MoNiAs (No. 189)
functional: PBEsol
remark: doubtful: the average over energy may be far from the value at the Fermi level itself, and can even change the other way
density of states within about 0.2 eV of the Fermi level: 0.802 states/eV per atom

Pd8TeS (No. 81), biaxial ε_∥ = -2.4%, (001) plane
functional: r2SCAN
density of states within about 0.2 eV of the Fermi level: 0.452 states/eV per atom
energy relative to the unstrained cell: 6.991 meV/atom
mean in-plane stress, positive in tension: -2.763 GPa